{"compound": "reaction Ru(tmm)* + O* → Ru* + CH2C(CH2)CH2O* on Ru(10-11)", "system": "tmm: trimethylenemethane", "method": "RPBE//rev-vdW-DF2", "remark": "this method puts whole depositions too far uphill", "ΔE of reaction with adsorbates at infinite separation [eV]": 1.15}
{"compound": "non-crystalline SiO₂ with 4.1 surface OH groups per square nanometer", "system": "Mo(CO)6 adsorbed on a full inhibitor layer of butylphosphonic acid (bound by BuPO3H2 + OH* → PC4H10O3* + H2O; 3.4 per nm²), 1.45 nm² periodic slab model", "method": "r²SCAN+rVV10", "remark": "one patch of a glass that a learned potential made; the slab has a lower form", "nearest-neighbor distance from the molecule's O to inhibitor H [angstrom]": 2.49, "precursor Mo height above the top non-hydrogen atom of the undisturbed layer [angstrom]": -1.1, "net molecular charge in the adsorbed state (Bader partitioning) [e]": -0.03}
{"compound": "amorphous InGaZnO4 with 6.9 OH per nm²", "system": "Cl atom (bonded to In; accepting an H bond from O; one of 2 alike) of intact adsorbed InCl3, coverage 0.86 per nm²", "method": "r²SCAN on r²SCAN+rVV10 geometries", "remark": "one small patch, and a learned potential made the glass; the surface is metastable, as it has a lower form; partly dissociated, with a bond stretched by over 18%; a bond of the surface opens", "Cl Bader charge (ground state) [e]": -0.59, "q_Bader(Cl) with the core hole (hole charge included) [e]": 0.10, "Bader electrons gained by the adsorbate upon core-hole creation (overestimates the charge transfer)": 0.21, "range (max − min) of Cl 2p3/2 shifts over like atoms in the initial-state approximation [eV]": 0.15}
{"compound": "amorphous In-Ga oxide (In:Ga = 3:1)", "system": "In atom (bonded to 5 O at 2.05 to 2.23 Å), defect-free, quenched sample 2", "method": "r2SCAN", "remark": "such values missed their lab check, which had only other elements; a learned potential made the glass", "quadrupole coupling constant C_Q of ¹¹⁵In [MHz]": 183, "η (EFG)": 0.35}